According to r²SCAN+D3(BJ), a sheet of SnSSe (bilayer, 180° twist, Se on top of S) (remark: doubtful) has an electron affinity of 5.67 eV.